Simulation summary

We ran r²SCAN+rVV10 on the etch step (*CH2)(*O)2SiF + CH3F(g) → (*O)2SiF2 + *CH2(CH3) (CH3F breaking the Si-C back bond; CH2 in place of one of the site's O neighbours) on hydroxylated low-cristobalite SiO2(101) with 4.9 non-geminal silanols per nm² (lateral cell area of 1.63 nm²) (remark: the product probably lies well above its usual form) and found that its r(Si–F) for the newly formed bond, product is 1.57 Å and its length of the new C-C bond in the product is 1.53 Å.

When the etch step (*O)(*Si)(*SiH)SiF + HF(g) → (*O)(*SiH)SiF2 + *SiH (HF breaking the Si-Si back bond; O inserted in one of its back bonds) on (2×1) Si(100) with H on every dimer atom, one each (lateral cell area of 1.18 nm²) is calculated with r²SCAN+rVV10, the r(Si–F) for the newly formed bond, product is 1.59 Å and the r(Si–H) for the newly formed bond, product is 1.47 Å.